We ran DSH on BaAgAlF6 [P312] (at 1.5 GPa) and found that its calculated electronic band gap is 8.56 eV. When YLu2Au3 [P4/mmm] is calculated with SevenNet-l3i5 (machine-learned potential), the formation energy is -0.89 eV atom⁻¹.